We ran DFT (r2SCAN) on an O atom (bonded to 2 In and 2 Zn; to 2 In and 1 Zn without the defect; 2.98 Å from the defect) at an O vacancy holding one H (charge -1; as H on metal; the missing O was bonded to 1 In, 1 Ga and 2 Zn; nearest metals Ga at 1.2 Å, Ga at 1.7 Å, Ga at 2.8 Å, Zn at 3.0 Å and In at 3.3 Å) in a-InGaZnO4 cooled at a rate of 3 × 10¹² K/s (remark: not checked against measurements; a learned potential made the glass; it may ionize in a larger cell; metals trap two of the electrons, and in HSE06 such forms are almost never as stable as charge +1; without the cell's charged background, about 0.2 eV higher per unit of positive charge; with the core hole its sign may differ) and found that its initial-state O 1s binding energy relative to the average for oxygen in the defect-free film is 0.20 eV and its O 1s BE shift (initial state only, same atom, defective minus pristine) is 0.68 eV.